HSE06 predicts that Ca1 O8 P2 Zr1 (C2/m) has a conduction-band effective mass of 1.62 m₀.

r²SCAN gives wurtzite-stannite Ag2HgSnSe4 (uniaxial ε_[001] = +2%, ε_⊥ = 0) a mean nearest-neighbour (NN) spacing of 2.603 angstrom, a smallest first-neighbour distance of mercury of 2.673 angstrom and a maximum first-shell Hg–neighbour separation r_max of 2.742 angstrom.

revTPSS predicts that C4 Mo2 Ta1 W1 (P3m1) (remark: doubtful: it includes the strain energy of another functional's geometry) has a heat of formation of -0.3 eV atom⁻¹.

r2SCAN+D3(BJ) gives Ta2CSeTe (P3m1) a bulk modulus B_0 of 70 GPa.

PBEsol gives Co2 Ni1 Pd1 (P2_1/m) a near-Fermi-level density of states (DOS, window half-width ≈ 0.2 eV) of 1.118 states/eV per atom, a spin polarization ratio near the Fermi energy of -73.58 % and a largest local spin magnetic moment μ_spin of 1.797 μ_B.

PBEsol gives Ti2Nb2CrN5 (R3m) a mean atomic volume of 10 Å³ per atom.

MACE-MPA-0+D3(BJ) (machine-learned potential) gives As5 Ga6 Sb1 (Pm) a heat of formation of -0.3 eV atom⁻¹.

GW (G0W0@r2SCAN) gives C2 N4 O4 Se3 (C2/c) (lattice parameters set to C2N4O4S3 values) a calculated E_g of 2.6 eV.

r²SCAN gives Y5 Zn6 Zr1 (Immm) a ρ of 5.898 g/cc, a mean nearest-neighbour (NN) spacing of 2.963 angstrom, an a of 4.985 angstrom, a lattice constant b of 6.995 angstrom, a c-axis lattice parameter of 14.99 angstrom and a ⟨d_NN⟩ (Zr site, 8-fold coordination) of 2.911 angstrom.

LDA gives Cs1 Na1 O6 Ta2 (Amm2) a conduction-band effective mass of 0.46 m₀.

MS2 gives Cu7Si2 (P-3m1) a near-Fermi-level density of states (DOS, window half-width ≈ 0.2 eV) of 0.237 states/eV per atom.

HSE06 predicts that Hf2 Ni1 Pt1 Si2 (R3m) (lattice parameters set to Ti2PtNiSi2 values) has a calculated E_g of 1.3 eV.